When Zn5Te4S (Imm2) is calculated with r2SCAN+rVV10 with HSE06 band edges, the p type limit above valence band is -0.75 eV and the n type limit below conduction band is 0.34 eV.

When B2AsP (P-4m2) is calculated with r2SCAN with HSE06 band edges, the p type limit above valence band is -1.02 eV and the n type limit below conduction band is -0.34 eV.